| formula | system | theory | Si-Br distance (bond that the reaction forms) [Å] | Si-Br Mayer bond order (bond that the reaction forms) |
|---|---|---|---|---|
| reactant complex (RC) for MoO2Br2 + Si(OH)(OSiH3)3 → MoO2(OH)Br + SiBr(OSiH3)3 in the gas phase | singlet; second reactant: a molecular model of a lone silanol; surface modeled: silica | ωB97X-D3(BJ) | 3.52 | 0.00 |